Simulation summary

Compound; Space group; Case; Theory; Remark; Result
ReNaO4; P-1; -; r2SCANh; -; "high-frequency relative permittivity 2.30; minimum optical phonon frequency at q = 0 23 cm-1; highest Γ-point phonon frequency including LO–TO splitting 1045 cm-1"
VCs3Te3Se; Pnma; temperature: 300; Boltzmann equation in r2SCAN+rVV10; -; "isotropic average of the lattice thermal conductivity tensor at room temperature (Boltzmann transport, r2SCAN meta-GGA) 0.18 W/(m·K); lowest principal lattice thermal conductivity at room temperature from the phonon Boltzmann equation with r2SCAN force constants 0.17 W/(m·K); κph anisotropy ratio (max/min, 300 K, r2SCAN-BTE) 1.18; mean fractional phonon linewidth ⟨Γ/ω⟩ at room temperature from vdW-corrected r²SCAN 6.3 %; off-diagonal share of the phonon thermal conductivity at room temperature (r2SCAN including dispersion interactions) 57 %"
Ni2Nd3Sb3O14; C2; temperature: 300; Boltzmann equation in r2SCAN+U; without scattering by spins; "average lattice thermal conductivity at room temperature (r2SCAN+U) 5.00 W/(m·K); r2SCAN+U BTE phonon thermal conductivity κph in the direction of poorest heat conduction at room temperature 4.46 W/(m·K); ratio of maximum to minimum directional lattice thermal conductivity at room temperature from the Boltzmann transport equation with r2SCAN+U 1.24"
ordered WSe0.5S1.5; P63/mmc; -; r2SCAN+D4; -; "r2SCAN-BTE κl ∥ a at room temperature 75.56 W/(m·K); phonon thermal conductivity along b at room temperature from r²SCAN Boltzmann transport calculations 75.56 W/(m·K); lattice thermal conductivity along the c axis at room temperature (BTE, r2SCAN) 2.45 W/(m·K); τ_4ph⁻¹/τ_tot⁻¹ for heat-carrying modes (r2SCAN-BTE, T = 300 K) 2.0 %; phonon mean free path at which the normalized cumulative κL reaches 0.5 (BTE with r2SCAN, T = 300 K) 225.5 nm; Tr(κL)/3 of the isotopically pure material at room temperature (BTE, r2SCAN functional) 54.52 W/(m·K)"
Mo2OsTe4; P-1; -; HSE; -; computed smallest direct gap 0.90 eV
TiScB4; Pmmm; -; r²SCAN; -; cell volume per atom 9.2 Å³/atom
TlSbO3; P6322; -; HSE; -; computed energy band gap 3.23 eV
MoTe2; P63/mmc; wavelength: 1550; HSE06 with independent particles, at 1550 nm; -; "index of refraction at λ = 1550 nm (HSE06, if hν is below the direct bandgap) 4.07; refractive-index anisotropy Δn at 1550 nm from the HSE06 electronic structure (when below the direct energy gap) 0.514"
Sn2Cu3Pd3; P-6m2; -; r2SCAN, Reuss's bound at 300 K; -; bulk modulus in the Reuss approximation at room temperature from the r2SCAN meta-GGA 129.4 GPa
ZrNi4Zn; F-43m; -; r2SCAN, for the best-conducting or the mean polarisation; above a zero of ε1 at 0.30 eV that is too damped to count; Epl of the lowest plasmon mode (best-conducting or average polarization) 14.85 eV
Be5CO5; Cm; -; r²SCAN; -; cell volume per atom 6.9 Å³/atom
SrC6H; P-6m2; -; r²SCAN; -; bulk resistivity at room temperature 10.4 μΩ-cm
Sc3ON; R-3; (10-14)-oriented surface; r²SCAN; -; WF 2.94 eV
Ag2HgGeSeS3; Cm; -; r²SCAN; -; formation energy per atom -0.28 eV per atom
AlOF; Pmn21; -; DD-r2SCANH; -; DD-r²SCANH direct–fundamental gap difference Eg,dir − Eg 0.00 eV
Sc2Mg6N; P-3m1; -; r²SCAN; -; "density ρ 2.25 g/cm³; E_compound − E_competing phases 14 meV/atom; cohesive energy 3.05 eV per atom; electronic density of states at the Fermi level N(EF) 0.50 per eV per atom"